Calculated properties

Q: What does r2SCAN+rVV10 give for the reaction C5H9O2* + H2 → tBuCOOH + H* at a full inhibitor layer of pivalic acid (bound by tBuCOOH + OH* → C5H9O2* + H2O; 2.8 per nm²) on amorphous SiO2 surface bearing 4.1 OH groups per nm² (1.45 nm² surface unit cell) (remark: this method missed its lab check on layers' densities and losses; one patch of a glass that a learned potential made; the slab has a lower form)?
A: The activation barrier from the adsorbed state is 1.89 eV, the transition-state energy relative to the separated reactants is 1.78 eV, the reaction energy to the adsorbed products, relative to the separated reactants is 0.63 eV, the overall energy change of reaction from isolated reactants to isolated products is 1.19 eV and the by-product desorption energy is 0.56 eV.

Task: estimate the rev-vdW-DF2//r2SCAN+rVV10 result for the reaction MoCl5 → MoCl5* (in which the surface's Si-Si bond parts) on Si(100) (2×1) reconstructed surface with every dimer atom capped by one H (1.18 nm² surface unit cell) (remark: r2SCAN+rVV10 missed its lab check on barriers; a spin crossing wasn't calculated; a structure isn't fully relaxed; other bonds change too).
Answer: activation barrier from the adsorbed state 1.01 eV and transition-state energy relative to the separated reactants 0.30 eV

Q: What does RPBE//r2SCAN+rVV10 give for the reaction Si2H5* → SiH2* + SiH3* (decomposition of an adsorbed fragment; the group's SiH3 moves to a surface Ge atom that is three or more bonds from its site, and its Si atom bonds to a surface Ge atom that is two bonds from its site) at the two atoms of one dimer (Ge-Si2H5 and Ge-H) on otherwise clean Si(001)-2×1, with its top layer of Ge (2.36 nm² cell) (remark: r2SCAN+rVV10 missed its lab check on barriers; a lower path may exist; a state with two lone dangling bonds may have a lower, spin-polarized form)?
A: The activation energy is 2.48 eV and the reverse barrier is 1.89 eV.